Crystal  Space group  Case  Functional  Remark  E_surf [J m⁻²]
BaFe2Ga2O12Sr5(113) surface  No. 38  -  r²SCAN+U  -  0.92
P2SiZn(100) surface  No. 33  -  r2SCAN meta-GGA  -  0.87
Ni2Cu4Ag4Al5  I4/mmm  (001) surface, no spin  r2SCAN meta-GGA  -  0.97
CaMgSnSiP4  Pc  (110) surface  r2SCAN meta-GGA  may be polar  0.74
Hf2ZrTi2Os5Ir5Al5  P4mm  (110) surface  r2SCAN meta-GGA  -  2.31
Ir2MgNb2Zn3(114) surface  No. 122  -  r2SCAN meta-GGA  may be polar  2.03
Ag2GeIn2Se6(110) surface  No. 9  -  r²SCAN+rVV10  may be polar  0.45
Cd12GeHg5S12Se6(131) surface  No. 8  -  r²SCAN+rVV10  -  0.41
Mg2NdO6Sb(2-1-16) surface  No. 148  -  r2SCAN meta-GGA  -  1.21
CoNi3Si6P2  R-3m  (0001) surface, no spin  r2SCAN meta-GGA  -  0.91
Cr2GeO6(110) surface  No. 65  -  r2SCAN meta-GGA  -  1.20
Cd3K2Te4(100) surface  No. 62  -  r²SCAN+rVV10  -  0.29
RbTaTeO6  Imma  (011) surface  r2SCAN meta-GGA  -  0.91
Ga2MgN4Si(010) surface  No. 31  -  r2SCAN meta-GGA  -  1.88
delta-Al3FeSi2(100) surface  No. 60  no spin  r2SCAN meta-GGA  -  1.42
Ti2BN  P-3m1  (10-12) surface  r2SCAN meta-GGA  -  2.01
TaMoN2  P-6m2  (10-11) surface  r2SCAN meta-GGA  -  2.12
RaBa3O4  Pm-3m  (310) surface  DFT-LDA  -  0.54
AlO4Sb(021) surface  No. 18  -  r²SCAN+rVV10  -  1.96
CoNi7Si8  P-1  (02-1) surface, no spin  r2SCAN meta-GGA  -  2.05
Nb7O40PtTa7W(101) surface  No. 8  -  r2SCAN meta-GGA  may be polar  0.99
AlCoH2Th(11-24) surface  No. 194  -  r2SCAN meta-GGA  -  1.39
CsHf2Te3(0001) surface  No. 187  -  r2SCAN meta-GGA  -  0.29
PbPd4(10-14) surface  No. 166  -  r2SCAN meta-GGA  -  1.21